Computed values

α-SiO2(0001) (quartz) bearing 9.7 geminal Si-OH groups per nm², ordered monolayer of the aminosilane C16H34F3NSi (O-H* + R-SiMe2(NMe2) → O-SiMe2R* + HNMe2, R = 12,12,12-trifluorododecyl), molecules packed at 2.44 per nm², 2 to a cell by optB88-vdW on rev-vdW-DF2 geometries (remark: this kind of calculation missed its lab check; such changes were mostly too negative) -> work function change upon coating (vacuum level shift, no band bending) 0.02 eV
H-covered Si(001)-2×1 with rebonded SB steps, reaction SnH4(g) + H* → SnH3* + H2(g) (exchange with a surface group; the two bonds swap partners) at a surface Si atom that is rebonded to a step, 4.73 nm² cell by HSE06-D3(BJ)//r²SCAN+rVV10 with a CCSD(T) cluster correction (remark: not checked against measurements; a lower path may exist) -> E_a from the adsorbed state 2.53 eV, transition state energy with respect to the isolated reactants 2.20 eV, reverse barrier from the adsorbed products 2.77 eV, effective energy barrier including the desorption step (largest climb from any state to any later state) 2.53 eV
isolated neutral Ge–Lu diatomic system, most stable electronic state found within the spin-unrestricted approach by scalar-relativistic r²SCAN -> net number of unpaired electrons at 1.4 Å 1, net number of unpaired electrons at 1.5 Å 1, net number of unpaired electrons at 1.6 Å 1, net number of unpaired electrons at 1.8 Å 1, net number of unpaired electrons at 2 Å 1, net number of unpaired electrons at 2.2 Å 1
the reaction HCOOH* → CHOH* + O* on Rh(111) precovered with 6.0 Cl per nm², 1.01 nm² cell by optB88-vdW//rev-vdW-DF2 (remark: the same calculation in rev-vdW-DF2 missed its lab check on clean surfaces' barriers) -> E_a from the adsorbed reactant 1.56 eV, reverse reaction barrier with respect to separately adsorbed products 0.76 eV, E_TS − E(gas-phase reactant) 0.78 eV, transition-state destabilization relative to the clean surface, both energies referenced to the gas (positive = less stable) 0.51 eV
clean W(110) surface, reaction Si2Cl6 → Si(SiCl3)Cl2* + Cl* at a full inhibitor layer of butanethiol (bound by BuSH → C4H9* + S* + ½ H2; 2.7 per nm²), supercell area 1.48 nm², p_gas = 10 Pa by transition-state theory on optB88-vdW//r²SCAN+rVV10 (remark: not checked against measurements; from a constrained structure, not a true saddle; the product can fall back, so it assumes a further step that takes 1 s; the true top may be higher; with estimated vibrations) -> base-10 logarithm of the per-site net rate in s⁻¹ at 250 °C, assuming no competing reactions -10.3, base-10 logarithm of the per-site net rate in s⁻¹ at 400 °C, assuming no competing reactions -11.2, base-10 logarithm of the per-site net rate in s⁻¹ at 550 °C, assuming no competing reactions -11.8
fluorinated α-Al2O3 (0001) surface with an F coverage of 15.3 nm⁻², ligand transfer F* + NbCl5 → Cl* + NbFCl4, which hands Cl to a top Al atom (originally bonded to 3 O and 3 F), simulation cell with a 1.37 nm² cross-section parallel to the surface by HSE06-D3(BJ)//r²SCAN+rVV10 (remark: not checked against measurements) -> E_ads before reaction (negative = bound) -0.55 eV, reaction energy from the separated reactants to the separated products, in the surface's lowest form found 0.81 eV
Ru(0001) slab with a SiCl adsorbate layer, 1.02 nm² of surface per periodic cell by rev-vdW-DF2 (remark: at best metastable in rev-vdW-DF2) -> mean formation energy per adsorbate at 12.8 per nm², referenced to SiH4(g), HCl(g) and H2(g) -1.76 eV
low-density amorphous InGaZnO4 (4.75 g/cm³), O atom (bonded to 2 Ga and 2 Zn; 3.72 Å from the defect) at interstitial H (charge -1; as a hydroxyl; nearest metals Ga at 2.4 Å, Ga at 2.5 Å, Zn at 2.5 Å, Zn at 3.2 Å and In at 3.4 Å) by r2SCAN meta-GGA (remark: such values missed their lab check; a learned potential made the glass; metals trap two of the electrons, and in HSE06 such forms are almost never as stable as charge +1; includes a lasting rearrangement of the glass; the sign means little, as η is near 1) -> C_Q (e²qQ/h) of ¹⁷O -2.21 MHz, electric-field-gradient (EFG) asymmetry η 0.94
SiF4 adsorbed on Si-terminated IrSi(011) (axes b < a < c) by RPBE//rev-vdW-DF2 (remark: the same calculation in rev-vdW-DF2 missed its lab check) -> adsorption energy E_ads (negative = bound) 0.10 eV, reaction energy to form it from the gases HF, SiH4 and H2 -4.53 eV
InF3 (01-12), reaction InCl2* + F* + HCl(g) → InCl3* + HF(g) at a top In atom (originally bonded to 6 F), simulation cell with a 1.17 nm² cross-section parallel to the surface by rev-vdW-DF2//r²SCAN+rVV10 (remark: not checked against measurements; a state may be metastable) -> ligand-uptake reaction energy 0.05 eV
amorphous HfO2 with 6.7 OH per nm², reaction O-H* + HfCp2Cl2 → O-Hf(C5H5)2Cl* + HCl (HfCp2Cl2 = dichlorobis(cyclopentadienyl)hafnium) at a full inhibitor layer of acetic acid (bound by AcOH + OH* → C2H3O2* + H2O; 6.7 per nm²), less one molecule per cell,, 1.19 nm² cell, gas at 10 Pa by transition-state theory on rev-vdW-DF2//r²SCAN+rVV10 (remark: not checked against measurements; a lower path may exist; a surface atom is drawn up, over an unknown barrier; an unconfirmed saddle; one patch of a glass that a learned potential made; with estimated vibrations) -> base-10 logarithm of the per-site net rate in s⁻¹ at 150 °C, assuming no competing reactions -16.9, base-10 logarithm of the per-site net rate in s⁻¹ at 250 °C, assuming no competing reactions -13.8, base-10 logarithm of the per-site net rate in s⁻¹ at 350 °C, assuming no competing reactions -11.6
La2Zn5Pb (Cmcm), r2SCAN structure, axes a < c < b by r²SCAN + Boltzmann transport with a constant relaxation time (remark: this method missed its lab check on Hall coefficients for a constant mean free path; a component's sign depends on the scattering that is assumed; so anisotropic that a polycrystal's value can lie far from the mean) -> 295 K ordinary Hall coeff. (low field, B along a, − for electrons, + for holes) -9.03 ×10⁻¹⁰ m³/C, initial slope dρ_H/dB of the ordinary Hall resistivity for B ∥ b at 295 K (negative if electron-like) 0.077 ×10⁻¹⁰ m³/C, ordinary Hall coefficient R_0 in the low-field limit (T = 295 K, H ∥ c, negative for electrons) 6.25 ×10⁻¹⁰ m³/C, ordinary R_H at 295 K (low-field limit, directional average, negative if electron-like) -0.901 ×10⁻¹⁰ m³/C